| Crystal | Symmetry | System | Method | Remark | Result |
|---|---|---|---|---|---|
| 4H-silicon carbide | - | beryllium substituting for silicon paired with magnesium substituting for silicon, both on k sites of Si, spin moment 0 μB in charge state -2 and 1 μB in charge state -3, metastable in charge state -3 | r2SCAN + one-dimensional multiphonon theory with HSE06 coupling | the spin is unsure; the pair isn't bound at some charges; such values missed their lab check badly, and real capture can be far faster | electron trapping cross-section at 300 K, direct multiphonon mechanism, trap charge -2 before capture 2.6e-24 cm² |
| HfO2 | Pca21 | Sr on Hf's site, net spin 1 μB at charge +1 and 0 μB at charge 0 | DD-r2SCAN + one-dimensional multiphonon theory with HSE06 coupling | the same atoms are lower as another defect; from an extrapolated curve; near or past the s-wave limit, so it only shows fast capture; such values missed their lab check badly, and real capture can be far faster | hole capture cross section by direct multiphonon emission at 300 K for the defect in charge state 0 2.6e-14 cm² |
| alpha-alumina | - | yttrium substituting for aluminum paired with an oxygen monovacancy, total magnetic moment 1 μB for q = +3 and 0 μB for q = +2 | HSE06 + one-dimensional multiphonon theory | the repulsion is overstated; such values missed their lab check badly, and real capture can be far faster | hole capture cross section by direct multiphonon emission at 300 K for the defect in charge state +2 6.4e-24 cm²; hole capture cross section by direct multiphonon emission at 450 K for the defect in charge state +2 1.7e-22 cm²; hole trapping coefficient at 300 K via direct multiphonon emission, trap charge state +2 prior to capture 5.1e-17 cm³/s; E<sub>a</sub> of the hole-capture cross-section σ<sub>p</sub>(T) around 300 K (initial charge state q = +2) 0.22 eV |
| zinc blende gallium arsenide | #216 | niobium substituting for gallium, total magnetic moment 1 μB for q = +1 and 2 μB for q = 0 | HSE06 + one-dimensional multiphonon theory | other routes probably dominate; such values missed their lab check badly, and real capture can be far faster | hole capture cross section by direct multiphonon emission at 300 K for the defect in charge state 0 2e-18 cm²; hole capture cross section by direct multiphonon emission at 150 K for the defect in charge state 0 1.1e-18 cm²; hole capture cross section by direct multiphonon emission at 450 K for the defect in charge state 0 2.6e-18 cm²; hole trapping coefficient at 300 K via direct multiphonon emission, trap charge state 0 prior to capture 3e-11 cm³/s; E<sub>a</sub> of the hole-capture cross-section σ<sub>p</sub>(T) around 300 K (initial charge state q = 0) 0.02 eV |